formula; space group; functional; remark; formation enthalpy [eV/atom]
Zr2Ag3Ge; Pmm2, orthorhombic; N12; -; -0.2
MgZn2P2; P-3m1; HSE06 hybrid DFT; -; -0.5
Ta2Nb5; I4/mmm, tetragonal; optB88-vdW; -; 0.0
Mg3MoW2Rh6; Cmmm, orthorhombic; r2SCAN+rVV10; doubtful: it includes the strain energy of another functional's geometry; -0.3
Mg2LaAs2; P-3m1; SevenNet-l3i5 (machine-learned potential); -; -1.0
RuPdAs; P4/nmm, tetragonal; HSE06 hybrid DFT; -; -0.4
Ba4Au4BiSb3; P-43m, cubic; DFT (PBEsol); -; -0.7
CoPSe; P213, cubic; r2SCAN meta-GGA; -; -0.5
Li2AgAsS4; I-42m, tetragonal; MS2; doubtful: it includes the strain energy of another functional's geometry; -0.6
ordered Hf5Zn0.5Cd0.5; I4/mmm, tetragonal; PET-OMat-S (machine-learned potential); -; 0.0
CaAgSeBr; R-3m, rhombohedral; SevenNet-0+D3(BJ) (machine-learned potential); -; -1.4
K2PbSnSb2; P3m1, trigonal; r2SCAN meta-GGA; -; -0.4
Mn3Co; P63/mmc, hexagonal; r2SCAN meta-GGA; doubtful: a missing or small moment may come from starting with too little spin, or none; 0.4
CdSnS3; Pnma, orthorhombic; PET-OMAD-S (machine-learned potential); -; -0.4
SrMgAg2Si2; P-3m1, trigonal; r2SCAN meta-GGA; -; -0.2
CdScSbTe; R3m, rhombohedral; RPA@r2SCAN; -; -0.5